- amorphous In-Zn oxide (In:Zn = 1:5), Zn atom (bonded to 4 O at 1.95 to 2.07 Å), defect-free, quenched sample 5: LAK on r2SCAN geometries (remark: such values missed their lab check; a learned potential made the glass) ⁶⁷Zn quadrupole coupling constant (C_Q) 26.1 MHz
- amorphous In-Zn-O with In:Zn = 1:2, Zn atom (bonded to 4 O; 3.88 Å from the defect) at an O vacancy (charge 0; the missing O was bonded to 2 In and 2 Zn; nearest metals Zn at 2.1 Å, Zn at 2.2 Å, In at 2.3 Å, In at 2.6 Å and Zn at 3.3 Å): LAK on r2SCAN geometries (remark: such values missed their lab check; a learned potential made the glass; the sign means little, as η is near 1) ⁶⁷Zn quadrupole coupling constant (C_Q) -8.6 MHz
- amorphous In-Zn-O with In:Zn = 1:3, Zn atom (neighbours O at 1.99, 2.00 and 2.02 Å; H at 1.55 Å; nearest metal Zn at 2.93 Å; 1.55 Å from the defect) at interstitial H (charge -1; as H on metal; nearest metals Zn at 1.5 Å, Zn at 1.8 Å, Zn at 2.1 Å, Zn at 2.7 Å and Zn at 3.1 Å): LAK on r2SCAN geometries (remark: such values missed their lab check; a learned potential made the glass; usually not the lowest form at this charge) ⁶⁷Zn quadrupole coupling constant (C_Q) -16.1 MHz, EFG tensor asymmetry 0.63
- amorphous Ga-Zn-O with Ga:Zn = 1:5, Zn atom (bonded to 4 O at 1.94 to 2.04 Å) (the higher in coupling of 2 such), sample 6, generated by quenching, no defect introduced: r2SCAN with semicore states (remark: such values missed their lab check; a learned potential made the glass) ⁶⁷Zn quadrupole coupling constant (C_Q) 17.1 MHz
- amorphous Ga-Zn oxide (Ga:Zn = 1:2), Zn atom (bonded to 3 O; to 4 O without the defect; 2.55 Å from the defect) at an O vacancy holding one H (charge +1; as H on metal; the missing O was bonded to 1 Ga and 2 Zn; nearest metals Ga at 1.8 Å, Zn at 1.9 Å, Zn at 2.6 Å, Zn at 3.4 Å and Ga at 3.4 Å): HSE06 on r2SCAN geometries (remark: such values missed their lab check; a learned potential made the glass) ⁶⁷Zn quadrupole coupling constant (C_Q) 52.6 MHz
- amorphous Ga-Zn oxide (Ga:Zn = 2:1), Zn atom (bonded to 4 O; 3.03 Å from the defect) at an O vacancy holding one H (charge +1; as H on metal; the missing O was bonded to 2 Ga and 1 Zn; nearest metals Ga at 1.9 Å, Zn at 2.0 Å, Ga at 2.5 Å, Ga at 2.5 Å and Zn at 3.5 Å): HSE06 on r2SCAN geometries (remark: such values missed their lab check; a learned potential made the glass; includes a lasting rearrangement of the glass) ⁶⁷Zn quadrupole coupling constant (C_Q) 10.0 MHz
- amorphous 1:1:2 indium-gallium-zinc oxide, Zn atom (bonded to 4 O at 1.91 to 2.06 Å) (the lower in coupling of 2 such), sample 7, generated by quenching, no defect introduced: LAK on r2SCAN geometries (remark: such values missed their lab check; a learned potential made the glass; the sign means little, as η is near 1) ⁶⁷Zn quadrupole coupling constant (C_Q) 20.1 MHz